Simulation summary

| Crystal | Space group | Case | Theory | Result |
|---|---|---|---|---|
| NiAu2Sn4 | C2/m, no. 12 | (110) surface plane, 7.7 Å slab | GGA-PBEsol | density of states within about 0.2 eV of the Fermi level 0.497 states/eV per atom |
| Ti3Rh2Pt2 | C2/m, no. 12 | iron-for-platinum substitution, 1 in every 8 substituted | HSE | substitution energy 3.1 eV |
| Ca2Rh2Fe2As3P | C2, no. 5 | - | GGA-PBEsol | theoretical band gap 0.0 eV |
| CdInGaSe2Te2 | C2 | - | HSE | hole mass (harmonic mean over directions) 0.304 m_e |
| TiSiGe | P2/c | (001) surface, 4.2 Å film | r²SCAN | mean distance to the nearest neighbour 2.488 Å; distance between the film's outermost nuclei 3.250 Å; shortest distance between two atoms 2.399 Å |
| BaBiSbO4 | C2/m | - | r2SCAN+D3(BJ) | theoretical band gap 3.2 eV |
| Ag4ZnIn2 | C2/m | (100) surface, 17.4 Å film | r²SCAN | density of states within about 0.2 eV of the Fermi level 0.305 states/eV per atom |
| FeNiAl2 | P4/mmm | Cu substituting for Ni, 1 in 8 | GGA-PBEsol | density of states within about 0.4 eV of the Fermi level 0.625 states/eV per atom |